Co2ZrSi2 (I4/mmm, no. 139), Pd incorporated on the Co sublattice (Pd_Co), 1 in every 10 substituted by N12 => substitutional energy 0.6 eV
RuO2 (Pa-3, no. 205), As incorporated on the Ru sublattice (As_Ru), 1 in every 8 substituted by DFT-PBEsol => density of states within about 0.4 eV of the Fermi energy 0.566 states/eV per atom
Ti3Rh2Pd(110) (P4/mmm, no. 123), t_film = 4.1 Å by DFT-r2SCAN => surface energy γ 1.9 J/m2
TiN3Cl3 (P-1, no. 2), I incorporated on the Cl sublattice (I_Cl) (site 2 of 3), 1 in every 12 substituted by r2SCAN+D3(BJ) => substitutional energy 1.1 eV
LaCuRhGe2 (I-4m2, no. 119) by HSE03 => density of states within about 0.2 eV of the Fermi energy 0.555 states/eV per atom
Zr2Co2Au (P4/mbm, no. 127) by DFT-PBEsol => lowest zone-center optical phonon frequency (negative if imaginary) 78.62 cm⁻¹
TiZr2TaSe8 (C2/m, no. 12) by r2SCAN+D3(BJ) => density of states within about 0.4 eV of the Fermi energy 0.356 states/eV per atom
In2Ga2Al3N7 (R3m, no. 160), neutral In vacancy (V_In) (site 1 of 2), 42 atoms per supercell, pure elements as reference by DFT-HSE06 (remark: doubtful: it includes the strain energy of another functional's geometry) => ΔE_f 5.8 eV
Hf3Ti3C2N4 (P3m1, no. 156) by DFT-HSE06 => density of states within about 0.4 eV of the Fermi energy 0.259 states/eV per atom
Sr6SiSn2(10-10) (P-62m, no. 189), t_film = 22.4 Å by DFT-r2SCAN => electron work function 2.2 eV
InGa5Al2N2P6 (Cm, no. 8) by DFT-r2SCAN => mixing energy relative to Ga3AlNP3 and In3AlNP3 in the R3m structure 28.22 meV per atom
Ca2PbI6 (P-31m, no. 162) by r2SCAN+D3(BJ) => hole effective mass m_h* harmonically averaged over directions 1.498 mₑ